First-principles data

When Ba2OHI (P-1) (P-1 ordering, 43% unlike pairs) is calculated with SOGGA11 (remark: doubtful: it includes the strain energy of another functional's geometry), the ΔH_f is -1.54 eV atom⁻¹. We ran HSE06 on Cd3Mg2Se5 (Imm2) and found that its ΔH_f is -1.02 eV atom⁻¹. When AlCoSe3 (Cmc21) is calculated with mBEEF (remark: doubtful: it includes the strain energy of another functional's geometry), the ΔH_f is -0.50 eV atom⁻¹. When Au4Ag (I4/m) is calculated with HSE06 (remark: doubtful: it includes the strain energy of another functional's geometry), the ΔH_f is -0.04 eV atom⁻¹. We ran PET-OMAD-S (machine-learned potential) on K4AuI2Cl (Imma) and found that its ΔH_f is -1.28 eV atom⁻¹. When TiNi6Si (P4/mmm) is calculated with PBEsol, the ΔH_f is -0.52 eV atom⁻¹. We ran MACE-MPA-0 (machine-learned potential) on Ti7Sn (I4/mmm) and found that its ΔH_f is -0.10 eV atom⁻¹. When MoMnCo6 (P-6m2) is calculated with r2SCAN (remark: doubtful), the ΔH_f is 0.15 eV atom⁻¹.